Calculated properties

| Formula | Symmetry | measured | Theory | Remark | Result |
|---|---|---|---|---|---|
| Y3InGa2N6 | P3m1 | - | PET-OMAD-S (machine-learned potential) | without LO-TO splitting | highest optical phonon frequency at Γ 662 1/cm |
| Nb2O5 | Pbam | Nb2O5 (phase not stated): formation enthalpy -1905 kJ/mol (298 K) | DFT-PBE | doubtful: it includes the strain energy of another functional's geometry | enthalpy of formation -2.67 eV/atom |
| GeSiO4 | C2 | - | DFT-r2SCAN | doubtful: it includes the strain energy of another functional's geometry | enthalpy of formation -2.35 eV/atom |
| Al8Te3Se3S2 | Pm | - | PBE+D3(BJ) | - | cell volume per atom 26.0 Å3/atom |